According to PBEsol, orthorhombic MnFe2 (space group Fmmm) has a net magnetic moment μ of 1.70 μ_B/atom.
At the PBEsol level, cubic MnCoSn2 (space group Fm-3m) (-0.8% biaxial strain in the (111) plane) (remark: not the ground state) shows a net magnetic moment μ of 0.76 μ_B/atom.
According to PBE, orthorhombic YFeGa (space group Pnma) has a net magnetic moment μ of 0.00 μ_B/atom.
According to PW91, cubic NiAl (space group Pm-3m) (on the lattice of PdAl) has a net magnetic moment μ of 0.00 μ_B/atom.
According to PBE, tetragonal ordered Ni3Ga0.5Al0.5 (space group P4/mmm) (at 1.5 GPa) has a net magnetic moment μ of 0.20 μ_B/atom.
According to LDA, rhombohedral Mn2NiAuSb2 (space group R3m) (at 8 GPa) has a net magnetic moment μ of 1.43 μ_B/atom.
According to PBE+U, rhombohedral KNiAsO4 (space group R-3) has a net magnetic moment μ of 0.00 μ_B/atom.
At the PBE level, trigonal HfVPtSe6 (space group P3m1) shows a net magnetic moment μ of 0.14 μ_B/atom.
According to SCAN, Co3Ni5B4 (space group Amm2) (at 8 GPa) has a net magnetic moment μ of 0.40 μ_B/atom.
According to PBEsol, orthorhombic MoFe2B4 (space group Immm) (-1.5% uniaxial strain along [010], other dimensions held) has a net magnetic moment μ of 0.20 μ_B/atom.
At the PBEsol level, tetragonal FeNi2Ge (space group P4/mmm) (-2% biaxial strain in the (001) plane) (remark: not the ground state) shows a net magnetic moment μ of 0.58 μ_B/atom.
At the HSEsol level, rhombohedral Cr2AlNbSe6 (space group R3) shows a net magnetic moment μ of 0.40 μ_B/atom.